Simulation summary

With PET-MAD-S 1.6 (machine-learned potential), we obtain for Cs2N2F (#12) a shear modulus (Hill average) of 7.47 GPa, a Young's modulus (Hill average) of 19.71 GPa, a Poisson's ratio (Hill average) of 0.320, a longitudinal speed of sound in a polycrystal of 2.636 km/s, a transverse speed of sound in a polycrystal of 1.358 km/s and an elastic Debye temperature of 153.5 K.
With mBEEF, we obtain for CaOF (#12) (biaxially strained by +1.2% in the (001) plane) a mean electron mass of 1.40 electron masses.